Computed values

[r2SCAN+rVV10] CoPdGe4 (space group R-3m), -3% biaxial strain in the (0001) plane, other dimensions held: density of electronic states g(E) within roughly 0.2 eV on either side of the Fermi level = 0.284 states/eV per atom, strain energy Es = 25.98 meV atom⁻¹, direction-averaged in-plane stress σip (positive for tension) = -9.015 GPa